Calculated properties

Si substituting for Al at the coincidence interface of Al3Sc(111) with N-terminated TiN(111), most stable site, one solute atom per 0.87 nm², matched at 1:4 surface cells, rotated by 0°, TiN strained by -3.4% and -3.4%
functional: r2SCAN
remark: an idealized interface, with no sites tried inside the TiN
closest Si-Sc separation at the solute atom: 2.75 Å
closest Si-Al separation at the solute atom: 2.91 Å
Voronoi atomic volume of segregated Si: 17.0 Å³